Crystal	Case	Method	Remark	Result
interstitial O near the interface of orthorhombic Hf0.5Zr0.5O2(100) on amorphous SiO2	1.2 Å into the amorphous SiO2 from interface 1, bonded to 1 O + 1 Si at charge +2, bonded to 1 Hf + 1 Si at charge -2	HSE06 hybrid DFT	one site in one model; a metastable level; this method missed its lab check; includes rebonding	ε_vert(-1 → 0) − E_VBM(orthorhombic Hf0.5Zr0.5O2) 0.29 eV; E_relax after vertical transition (-1 → 0) 2.45 eV; total mass-weighted displacement, 0/-1 12.8 amu^½ Å
V_O near the orthorhombic Hf0.5Zr0.5O2(100)/amorphous Al2O3 interface	1.3 Å from interface 1 in a-Al2O3, coordinated by 3 Al	HSE06 hybrid DFT	one site in one model; a metastable level; includes a wider rearrangement of the stack; not converged with the cell's size; a lower structure may be missing; this method missed its lab check; includes rebonding	ε_vert(+1 → +2) − E_VBM(orthorhombic Hf0.5Zr0.5O2) 1.64 eV; E_relax after vertical transition (+1 → +2) 2.77 eV; total mass-weighted displacement, +2/+1 17.4 amu^½ Å